{"compound": "amorphous SiO2 surface with F at an areal density of 4.1 atoms/nm²", "system": "C atom (bonded to 2 H, N and C; one of 4 alike) of intact adsorbed Hf(NEtMe)4, 0.69 nm⁻² coverage", "method": "r2SCAN+rVV10", "remark": "one small patch, and a learned potential made the glass; the surface is metastable, as it has a lower form", "minimum bond distance r_min(C–H) [angstrom]": 1.09, "longest C–H bond length [angstrom]": 1.10, "C-N bond distance [angstrom]": 1.46, "d(C–C) [angstrom]": 1.53, "height above the topmost non-hydrogen atom of the adsorbate-free surface [angstrom]": 4.4}
{"compound": "bare W(110)", "system": "C atom (bonded to 3 H and C) of intact adsorbed EtI, coverage 0.88 per nm²", "method": "r2SCAN+rVV10", "remark": "at best metastable, as a reacted form is lower", "minimum bond distance r_min(C–H) [angstrom]": 1.09, "longest C–H bond length [angstrom]": 1.10, "d(C–C) [angstrom]": 1.50, "height above the topmost non-hydrogen atom of the adsorbate-free surface [angstrom]": 3.8}